Computed values

According to r2SCAN, Mo3Se4 (R-3) has a rigidity modulus of 20 GPa and a Young modulus of 50 GPa. At the r2SCAN level, Ac2HfSe5 (Pnma, no. 62) shows a rigidity modulus of 36 GPa and a Young modulus of 91 GPa. At the r²SCAN+U level, K3Mo4O12 (R-3, no. 148) shows a rigidity modulus of 11 GPa and a Young modulus of 28 GPa. According to r²SCAN+rVV10, CuMg3AlTe5 (P1) has a rigidity modulus of 17 GPa and a Young modulus of 45 GPa. At the r2SCAN level, Ta3MoNi2N (Fd-3m, no. 227) shows a rigidity modulus of 134 GPa and a Young modulus of 345 GPa. According to r²SCAN+D4, GaTeI (P21/c) has a rigidity modulus of 9 GPa and a Young modulus of 23 GPa. According to r²SCAN+rVV10, Rb2SrB3CN2 (P1, no. 1) has a rigidity modulus of 23 GPa and a Young modulus of 57 GPa. According to r²SCAN+rVV10, KCuSe (P63/mmc) has a rigidity modulus of 27 GPa and a Young modulus of 67 GPa.